Calculated properties

Task: estimate the B3LYP-D4/C-PCM with no outer waters result for aqueous [LaF3(OH)(H2O)3]⁻ (distorted capped trigonal prismatic, singlet).
Answer: shortest bond distance d(La–F) 2.306 Å, longest La–F bond distance 2.373 Å, d(La–OH) 2.533 Å, shortest La–O<sub>w</sub> bond distance 2.858 Å and longest La–water bond distance 2.963 Å